Computed values

| Crystal | Case | Theory | Shortest bond length Hf-O [Å] | Longest bond length Hf-O [Å] | Bond length Hf-O (to the adsorbate) [Å] |
|---|---|---|---|---|---|
| hydroxyl-covered monoclinic HfO₂(1̄11) with OH densities of 2.3 nm⁻² (terminal) and 2.3 nm⁻² (bridging) | surface Hf atom (bonded to 6 O, and to O of the adsorbate; 1.5 Å below the adsorbate-free surface's top heavy atom; one of 2 alike) beside intact adsorbed Ti(OiPr)4, adsorbed at a surface density of 0.57 × 10¹⁴ per cm² | r2SCAN+rVV10 | 2.03 | 2.23 | 2.14 |